First-principles data

potassium samarium selenide (KSmSe$_{2}$) (R-3m), external pressure of 0.5 GPa / SCAN+rVV10 / near-Fermi-level density of states (DOS, window half-width ≈ 0.2 eV) 0.582 states/eV per atom / average Fermi velocity 0.874 10⁵ m/s / spin polarisation in the vicinity of the Fermi level 99.99 % / largest single-site spin moment (m$_{max}$) 5.087 μ_B
Ti2Bi5S12 (C2/m) / PBEsol (remark: without LO-TO splitting) / highest optical phonon frequency at Γ 358 1/cm
RbBiCl$_{3}$F (Cm) / SCAN0 / calculated direct band gap 5.374 eV
ordered Sn$_{0.25}$Ge$_{0.75}$S$_{0.25}$Te$_{0.75}$ (Pm) / MACE-MPA-0 (machine-learned potential) / bulk modulus 31 GPa